DFT results

Crystal; Case; Method; Remark; Dielectric displacement at the film centre [μC/cm2]
CoAl(110)/Pca2_1-Hf0.5Zr0.5O2(001)/CoAl(110) heterostructure under short-circuit boundary conditions; thickness = 8 cation planes, ordered alloy configuration, misfit strain applied to the CsCl-type CoAl electrodes, abrupt interfaces and a single domain assumed, polarization w.r.t. nonpolar cubic fluorite; r2SCAN+rVV10; "not checked against measurements; the electrode is strained by up to 6.9%; sensitive to spin"; 67.6
shorted BaTiO3-based FeCAP (P4mm phase, (001) orientation) with Cr(001) electrodes; TiO2-terminated film of 17 cation planes, bcc Cr electrodes coherently strained to the film, sharp interfaces, monodomain; r2SCAN+rVV10; "not checked against measurements; sensitive to spin; carriers spilled into the film in r2SCAN+rVV10, so barriers and fields reflect a pinned band edge, not the interface"; 23.9
shorted KNbO3-based FeCAP (P4mm phase, (001) orientation) with Rh(001) electrodes; 17 cation planes thick, ending in NbO2, fcc Rh strained to fit the film, abrupt single-domain model; r2SCAN+rVV10; "not checked against measurements; sensitive to the k-mesh; carriers spilled into the film in r2SCAN+rVV10, so barriers and fields reflect a pinned band edge, not the interface"; 27.6